DFT results

MoSi2 (I4/mmm), Y on Si's site, rich limits set by the pure elements or spontaneous vacancies, ignoring other compounds by RPBE on r2SCAN geometries (remark: not checked against measurements; may not be converged with the cell's size) → Y impurity formation energy in the Mo-rich limit, referenced to bulk Y 2.30 eV, Y impurity formation energy in the Si-rich limit, referenced to bulk Y 2.99 eV